Computed values

When gas-phase ion-pair production with cation rearrangement (e⁻ + ZnCl(NSi₂H₆) → ZnCl⁻ + NSi₂H₆⁺ + e⁻) is calculated with CCSD(T)//ωB97X-D3(BJ) (remark: not checked against measurements), the thermodynamic threshold energy at 0 K is 7.74 eV.
We ran transition-state theory on r2SCAN+rVV10 on chlorotrimethylsilane adsorbed on amorphous SiO₂ surface with an OH density of 4.1 nm⁻² (in-plane cell area 1.45 nm²) (remark: not checked against measurements; one patch of a glass that a learned potential made; the slab has a lower form) and found that its activation energy for molecular desorption from the Arrhenius equation at 250 °C is 0.72 eV, its log10 of the desorption prefactor of the molecularly adsorbed species in s⁻¹ at 250 °C is 16.2, its log10 k_des (k_des in s⁻¹) for desorption of the intact molecule at 150 °C is 7.6, its log10 k_des (k_des in s⁻¹) for desorption of the intact molecule at 250 °C is 9.3, its log10 k_des (k_des in s⁻¹) for desorption of the intact molecule at 350 °C is 10.4 and its log10 k_des (k_des in s⁻¹) for desorption of the intact molecule at 450 °C is 11.2.
When a rhenium dopant on a gallium site in wurtzite gallium nitride (total magnetization (μB): 0 for q = +4, 1 for q = +3) is calculated with HISS (remark: an unsure charge correction; such values missed their lab check), the relaxation energy in charge state +4, from the equilibrium geometry of charge state +3 is 0.69 eV, the mean number of phonons emitted (Huang–Rhys factor) on relaxing in charge state +4 from the charge +3 geometry is 14, the effective phonon energy ħΩ in charge state +4, along the +4/+3 configuration coordinate is 45 meV, the relaxation energy in charge state +3, from the equilibrium geometry of charge state +4 is 0.72 eV, the mean number of phonons emitted (Huang–Rhys factor) on relaxing in charge state +3 from the charge +4 geometry is 14 and the effective phonon energy ħΩ in charge state +3, along the +4/+3 configuration coordinate is 46 meV.
We ran r2SCAN+rVV10//rev-vdW-DF2 on the MoO(OH)Br₂(a) + H(a) → MoOBr₂(a) + H₂O(a) reaction on the Si-terminated (101̄1) slab of hexagonal MoSi₂ (remark: the same calculation in rev-vdW-DF2 missed its lab check; only an estimate, as no saddle converged) and found that its activation barrier from reactants adsorbed at infinite separation is 1.46 eV.
We ran LAK on r2SCAN geometries on an O atom (bonded to 4 In; 2.88 Å from the defect) at an O vacancy (charge 0; the missing O was bonded to 2 In and 2 Zn; nearest metals Zn at 1.7 Å, In at 2.0 Å, In at 2.1 Å, Zn at 2.4 Å and In at 3.2 Å) in In-Ga-Zn oxide (amorphous, 1:1:2 metal atomic ratio) (remark: such values missed their lab check; a learned potential made the glass) and found that its ¹⁷O quadrupolar coupling constant C_Q is 4.97 MHz.
We ran DD-RSH-CAM on a fluorine dopant on an oxygen site in wurtzite zinc oxide [P6₃mc] and found that its closest fluorine–zinc distance, charge state +1 is 2.14 Å and its displacement of F from the lattice site in charge state +1 is 0.01 Å.
When oxygen atoms inserted at random interstitial positions in tetragonal zirconium trialuminide [I4/mmm] (D023 phase, concentration of 2.9 per 100 lattice sites) is calculated with DFT-PBEsol, the density ρ is 4.16 g cm⁻³ and the ΔV/V0 vs. the defect-free crystal with equal site count (uncertainty ≥ 0.5 percentage points) is 1.6 %.
When a knocked-on oxygen atom in aluminum oxide (corundum-type, 190-atom simulation cell at 0 K, primary knock-on atom bonded to 4 Al, launched towards one of them ~3° off the bond, 3° off the vector to a bonded neighbour, 120° from [0001], aimed 0.1 Å off the centre of the Al atom 1.9 Å ahead) is calculated with r2SCAN molecular dynamics, the peak kinetic energy of any non-PKA atom (11.9 eV recoil) is 6.2 eV, the peak kinetic energy of any non-PKA atom (20.6 eV recoil) is 12.3 eV, the peak kinetic energy of any non-PKA atom (24.8 eV recoil) is 15.4 eV, the peak kinetic energy of any non-PKA atom (29.7 eV recoil) is 19.1 eV, the peak kinetic energy of any non-PKA atom (35.7 eV recoil) is 23.9 eV and the peak kinetic energy of any non-PKA atom (39.1 eV recoil) is 26.3 eV.